{"compound": "H-transfer step from adsorbed CH₂CHCHO to the Ru(0001) surface, CH₂CHCHO* → CH₂CHCO* + H*", "method": "optB88-vdW//rev-vdW-DF2", "remark": "not checked against measurements", "reaction energy for separately adsorbed reactants and products [eV]": -0.25}
{"compound": "elementary step SiH₃OC(CH₃)(CHC(CH₃)(O))* → SiH₂OC(CH₃)(CHC(CH₃)(O))* + H* over the Mo(321) slab", "method": "rev-vdW-DF2", "remark": "not checked against measurements; a lower, chelated state may have been missed", "reaction energy for separately adsorbed reactants and products [eV]": -1.37}
{"compound": "SiO₂ with an amorphous structure", "system": "reaction Si-O + H2 → Si-H + H-O of one molecule with one Si-O bond, mean from a sample of 3 typical bonds", "method": "PBE0-D3(BJ) on r²SCAN+rVV10 geometries", "remark": "the same calculation in r2SCAN+rVV10 missed its lab check on reaction energies; a learned potential made the glass", "ΔEr with respect to the isolated gas molecule and the empty glass host (exothermic if < 0) [eV]": 1.41}